Simulation summary

Within PET-OMat-S (machine-learned potential), GaRe3 (I4/mmm, tetragonal) is found to have a C11 of 250.7 GPa, a C12 of 243.9 GPa, a C13 of 247.2 GPa, a C33 of 263.8 GPa, a C44 of 43.23 GPa and a highest Γ-point phonon frequency of the simulation cell of 210.0 cm⁻¹.

Ta2ScLaO8 (I-4, tetragonal) was studied in SevenNet-l3i5 (machine-learned potential), where its C11 equals 172.3 GPa, its C12 equals 159.8 GPa, its C13 equals 83.13 GPa, its C33 equals 169.2 GPa, its C44 equals 11.98 GPa and its highest Γ-point phonon frequency of the simulation cell equals 787.2 cm⁻¹.

Within PET-MAD-S 1.6 (machine-learned potential), HfSnH4 (R-3m) is found to have a C11 of 119.2 GPa, a C12 of 73.91 GPa, a C13 of 23.33 GPa, a C33 of 89.92 GPa, a C44 of -249.9 GPa and a highest Γ-point phonon frequency of the simulation cell of 1369 cm⁻¹.

Within MACE-MPA-0 (machine-learned potential), LuScO3 (P3m1, trigonal) is found to have a C11 of 268.2 GPa, a C12 of 147.4 GPa, a C13 of 107.9 GPa, a C33 of 189.9 GPa, a C44 of 85.76 GPa and a highest Γ-point phonon frequency of the simulation cell of 519.2 cm⁻¹.

Within PET-OMAD-S+D3(BJ) (machine-learned potential), ScGaAs2 (R3m, rhombohedral) is found to have a C11 of 83.70 GPa, a C12 of 46.17 GPa, a C13 of 49.25 GPa, a C33 of 125.7 GPa, a C44 of -8.98 GPa and a highest Γ-point phonon frequency of the simulation cell of 287.4 cm⁻¹.

PbSnSTe (R3m) was studied in PET-MAD-S 1.6 (machine-learned potential), where its C11 equals 25.24 GPa, its C12 equals 63.09 GPa, its C13 equals 20.22 GPa, its C33 equals 26.30 GPa, its C44 equals -100.2 GPa and its highest Γ-point phonon frequency of the simulation cell equals 162.8 cm⁻¹.

Within MACE-MPA-0 (machine-learned potential), LaGdGe2Sn2 (I-4m2, tetragonal) ((1+1) SL) is found to have a C11 of 85.18 GPa, a C12 of 50.64 GPa, a C13 of 46.13 GPa, a C33 of 103.5 GPa, a C44 of -8.06 GPa and a highest Γ-point phonon frequency of the simulation cell of 194.8 cm⁻¹.

KNaLi2Cl2I2 (R3m) (1 + 1 superlattice) was studied in PET-MAD-S 1.6+D3(BJ) (machine-learned potential), where its C11 equals 19.70 GPa, its C12 equals 32.38 GPa, its C13 equals 16.86 GPa, its C33 equals 43.59 GPa and its C44 equals 6.91 GPa.

InBN2 (P3m1, trigonal) was studied in MACE-MPA-0 (machine-learned potential), where its C11 equals 74.46 GPa, its C12 equals 313.8 GPa, its C13 equals 94.02 GPa, its C33 equals 472.7 GPa, its C44 equals 71.82 GPa and its highest Γ-point phonon frequency of the simulation cell equals 1050 cm⁻¹.